Calculated properties

According to DFT (r2SCAN), Zr2AgCd in P4mm has a formation energy per atom of -0.12 eV per atom.